DFT results

MgRhSn (space group P-62m, hexagonal) / r2SCAN / width of the hyperbolic region 0.00 eV / mean ε2 over 800–2500 nm (interband only, no Drude term) 35
MnPd5Sb (space group P4/mmm, tetragonal) / r2SCAN / width of the hyperbolic region 0.00 eV / mean ε2 over 800–2500 nm (interband only, no Drude term) 28
Sc2Ni4GaSi3 (space group P-4m2, tetragonal) / r2SCAN / width of the hyperbolic region 0.00 eV / mean ε2 over 800–2500 nm (interband only, no Drude term) 29
MgAuZnGa (space group R3m, rhombohedral) / r2SCAN / width of the hyperbolic region 0.00 eV / mean ε2 over 800–2500 nm (interband only, no Drude term) 24
Y6SbS4 (space group Cmcm, orthorhombic) / r2SCAN / width of the hyperbolic region 0.00 eV / mean ε2 over 800–2500 nm (interband only, no Drude term) 35
HoPd2Ge2 (space group I4/mmm) / r2SCAN / width of the hyperbolic region 0.00 eV / mean ε2 over 800–2500 nm (interband only, no Drude term) 25
SrPt2AlSn (space group P21/m, monoclinic) / r2SCAN / width of the hyperbolic region 0.00 eV / mean ε2 over 800–2500 nm (interband only, no Drude term) 36
CoIn (space group P6/mmm, hexagonal) / r2SCAN / width of the hyperbolic region 0.00 eV / mean ε2 over 800–2500 nm (interband only, no Drude term) 28